V_O in a-Ga-Zn-O (Ga:Zn = 1:2), 156-atom sample no. 1 by HSE06 + transition-state theory with r²SCAN prefactors (remark: a learned potential made the glass; not checked against measurements) -> Ea of defect diffusion in charge state +2, 100–400 °C 1.44 eV, log10 of the diffusion pre-exponential factor D0 in cm²/s, charge state +2, 100 to 400 °C -1.4
missing oxygen atom in a low-density amorphous InGaZnO4 network of 5.53 g/cm³, 168-atom sample no. 8 by HISS + transition-state theory with r²SCAN prefactors (remark: a learned potential made the glass; not checked against measurements) -> Ea of defect diffusion in charge state +2, 100–400 °C 1.44 eV, log10 of the diffusion pre-exponential factor D0 in cm²/s, charge state +2, 100 to 400 °C -2.2
O-site vacancy in amorphous quaternary In–Ga–Zn–O, In:Ga:Zn = 1:4:1, 174-atom sample no. 4 by HSE06 (relaxed in HSE06) + transition-state theory with r²SCAN prefactors (remark: a learned potential made the glass; not checked against measurements) -> Ea of defect diffusion in charge state +2, 100–400 °C 1.04 eV, log10 of the diffusion pre-exponential factor D0 in cm²/s, charge state +2, 100 to 400 °C -0.9
interstitial hydrogen in amorphous indium gallium zinc oxide (In:Ga:Zn = 2:1:1), 171-atom sample no. 6 by r²SCAN + transition-state theory (remark: a learned potential made the glass; the activation energy is too high, to judge by measurements) -> Ea of defect diffusion in charge state +1, 100–400 °C 1.20 eV, log10 of the diffusion pre-exponential factor D0 in cm²/s, charge state +1, 100 to 400 °C -2.0